Calculated properties

compound & space group & system & theory & remark & result \\
\hline
monoclinic HfO$_{2}$ & - & palladium substitutional on hafnium (PdHf), net magnetization 1 μB (q = -1), 0 μB (q = -2), metastable geometry for q = -2 & HISS & a lower electronic state was found & mass-weighted structural difference ΔQ = (Σ m$_{i}$ ΔR_i²)^½ between charge states -1 and -2 2.44 amu^½ Å; largest shift in atomic position between the relaxed -1 and -2 charge states 0.25 Å \\
Si & - & rhenium interstitial defect (Re$_{i}$), net spin moment: 1 μB for charge 0, 2 μB for charge -1 & HSE06 hybrid DFT & the spin is unsure & mass-weighted structural difference ΔQ = (Σ m$_{i}$ ΔR_i²)^½ between charge states 0 and -1 0.46 amu^½ Å; largest shift in atomic position between the relaxed 0 and -1 charge states 0.02 Å \\
β-Si3N4 & P63/m & Y on Si's site, net spin 1 μB at charge 0 and 0 μB at charge -1 & HISS & - & mass-weighted structural difference ΔQ = (Σ m$_{i}$ ΔR_i²)^½ between charge states 0 and -1 1.16 amu^½ Å; largest shift in atomic position between the relaxed 0 and -1 charge states 0.11 Å \\
alpha-quartz SiO$_{2}$ & - & complex formed by a boron substitutional on silicon and a missing oxygen atom (BSi–VO), net magnetization 0 μB (q = +1), 1 μB (q = 0), metastable geometry for q = +1 & HSE06 hybrid DFT & - & mass-weighted structural difference ΔQ = (Σ m$_{i}$ ΔR_i²)^½ between charge states +1 and 0 3.50 amu^½ Å; largest shift in atomic position between the relaxed +1 and 0 charge states 0.59 Å \\
4H-SiC & #186 & missing silicon atom (VSi), cubic-like Si lattice site (k), N↑ − N↓ = 3 at charge -1 and 2 at charge -2 (moments in μB), local-minimum but not lowest-energy structure at charge -1 & r2SCAN meta-GGA & - & mass-weighted structural difference ΔQ = (Σ m$_{i}$ ΔR_i²)^½ between charge states -1 and -2 0.64 amu^½ Å; largest shift in atomic position between the relaxed -1 and -2 charge states 0.05 Å \\